Computed values

Crystal  Symmetry  Case  Functional  Remark  Result
MgAg6Al  P4/mmm  -  DFT (PBEsol)  -  wavenumber of the lowest-lying optical phonon at the Brillouin zone centre (negative if imaginary) 59.04 cm-1
MoCo2Al  Fm-3m  -  PBEsol+SOC  -  magnetic moment 0.6 Bohr magnetons per atom
Cu<sub>2</sub>Cr<sub>3</sub>SbSe<sub>8</sub>  R-3m  uud spin arrangement  DFT (PBEsol)  -  calculated VBM–CBM gap 0.0 eV
TePCl  P3m1  fixed TeAsCl cell  PBEsol+D3  -  bulk modulus B<sub>0</sub> 28 GPa
C9H8BrNO2  P-1  at 6 GPa  r2SCAN+D4  doubtful  average electron effective mass 3.65 m₀
perovskite KNiF<sub>3</sub>  Pm-3m  biaxially strained by -0.75% in the (001) plane  DFT (r2SCAN)  -  atomic volume 13 Å³/atom
LiScPdGe  P-43m  biaxially strained by -0.5% in the (111) plane  DFT (r2SCAN)  doubtful: the cells may differ in a second way, such as a distortion that only some of them made, so their differences needn't come from the stated change  density of states within about 0.4 eV of the Fermi energy 0.438 states/eV per atom
GeNS3  R-3  on the lattice of SnNS3  r2SCAN+rVV10  doubtful  density of states within about 0.2 eV of the Fermi energy 0.246 states/eV per atom
V<sub>2</sub>Fe  I4/mmm  -  DFT (r2SCAN)  doubtful  atomic volume 13 Å³/atom
TiTa<sub>4</sub>Mn<sub>5</sub>  P4/mmm  -  hybrid DFT (HSE06)  -  density of states within about 0.2 eV of the Fermi energy 0.195 states/eV per atom; VRH shear modulus G 137.5 GPa; E<sub>VRH</sub> 346.6 GPa; c<sub>11</sub> 502.3 GPa; c<sub>12</sub> 114.3 GPa; c<sub>13</sub> 111.0 GPa
CsCrAs<sub>2</sub>S<sub>7</sub>  C2  fixed CsCrP<sub>2</sub>S<sub>7</sub> cell  hybrid DFT (HSE06)  -  calculated VBM–CBM gap 2.6 eV
LuAlTa<sub>2</sub>O<sub>8</sub>  P2  -  AK13  -  calculated VBM–CBM gap 4.3 eV
ordered PuSe<sub>0.25</sub>S<sub>0.75</sub>  Pm-3m  biaxially strained by +1.6% in the (001) plane  hybrid DFT (HSE06)  -  magnetic moment 2.9 Bohr magnetons per atom
CrIr<sub>5</sub>  Cmmm  uud spin arrangement  DFT (PBEsol)  -  relative energy (ferromagnetic start = 0) 53.03 meV per Cr atom
Na<sub>2</sub>BePbP<sub>2</sub>  P3m1  biaxially strained by -2% in the (0001) plane  DFT (r2SCAN)  -  calculated VBM–CBM gap 0.4 eV
Ta<sub>2</sub>WGe<sub>2</sub>  P4/mbm  -  DFT (PBEsol)  -  atomic volume 16 Å³/atom
trigonal ZnBe2BaB2O6F2  P-3  under 2 GPa pressure  DFT (r2SCAN)  -  atomic volume 10 Å³/atom
InGa<sub>2</sub>  I4/mmm  biaxially strained by +3% in the (001) plane  BEEF-vdW  doubtful: the k-mesh, or the interpolation on it, may be too coarse  energy difference ΔE with respect to the unstrained lattice 4.083 meV/atom; mean in-plane normal stress in the tension-positive convention 1.027 GPa
V<sub>2</sub>FeIr<sub>9</sub>  P4/mmm  -  DFT (r2SCAN)  not the ground state  magnetic moment 0.3 Bohr magnetons per atom
Sc4InAl2N7  R-3m  -  DFT (r2SCAN)  -  atomic volume 11 Å³/atom
FeNi<sub>2</sub>B  Pnma  biaxially strained by +1.5% in the (001) plane  PBEsol+SOC  -  calculated VBM–CBM gap 0.0 eV
Ba<sub>2</sub>Ag<sub>4</sub>Sn<sub>3</sub>P  P-4m2  -  LAK  -  density of states within about 0.2 eV of the Fermi energy 0.401 states/eV per atom
Bi<sub>3</sub>SbV<sub>4</sub>O<sub>16</sub>  P2  biaxially strained by +0.8% in the (100) plane  DFT (PBEsol)  -  calculated smallest direct gap 1.956 eV
CoAg2Sn4  C2/m  -  DFT (PBEsol)  -  wavenumber of the lowest-lying optical phonon at the Brillouin zone centre (negative if imaginary) 56.55 cm-1